akimotoite (magnesium metasilicate) in R-3, electrons in the conduction band
functional: HSE06 + spin-orbit coupling
peak relaxation-time-normalized power factor at room temperature: 2.6 ×10¹⁰ W/(m K² s)
peak relaxation-time-normalized power factor at 600 K: 7.3 ×10¹⁰ W/(m K² s)
peak relaxation-time-normalized power factor at 900 K: 13 ×10¹⁰ W/(m K² s)

orthorhombic Ga2Se3 in Imm2
functional: r2SCAN+rVV10
per-axis rms displacement of Ga atoms from equilibrium at 298 K: 0.104 Å
per-axis rms displacement of Se atoms from equilibrium at 298 K: 0.106 Å